{"compound": "rhombohedral YScP2", "space_group": "#166", "method": "DFT (PBEsol)", "C33 [GPa]": 159.9, "C44 [GPa]": 80.49, "isotropic Poisson ratio (VRH)": 0.233, "polycrystalline longitudinal sound velocity [km s⁻¹]": 6.678, "polycrystalline transverse sound velocity [km s⁻¹]": 3.941, "θD from the mean sound velocity [K]": 479.2}
{"compound": "hexagonal Sr2ZnAgP2", "space_group": "#187", "method": "DFT (PBEsol)", "C33 [GPa]": 70.22, "C44 [GPa]": 32.78, "direction-averaged Drude plasma frequency [eV]": 3.243, "Drude plasma frequency for light polarized in the basal plane [eV]": 3.863, "Drude plasma frequency for light polarized along c [eV]": 1.310, "directionally averaged resistivity–mean free path product [10⁻¹⁶ Ω m²]": 20.05}
{"compound": "chalcopyrite BeSnAs2", "space_group": "I-42d", "method": "r2SCAN meta-GGA", "C33 [GPa]": 113.3, "C44 [GPa]": 56.69, "isotropic Poisson ratio (VRH)": 0.223, "polycrystalline longitudinal sound velocity [km s⁻¹]": 5.015, "polycrystalline transverse sound velocity [km s⁻¹]": 2.995, "θD from the mean sound velocity [K]": 350.8}
{"compound": "tetragonal Nb5Mo", "space_group": "#123", "method": "DFT (PBEsol)", "C33 [GPa]": 288.7, "C44 [GPa]": 27.86, "isotropic Poisson ratio (VRH)": 0.396, "polycrystalline longitudinal sound velocity [km s⁻¹]": 5.294, "polycrystalline transverse sound velocity [km s⁻¹]": 2.198, "θD from the mean sound velocity [K]": 287.5}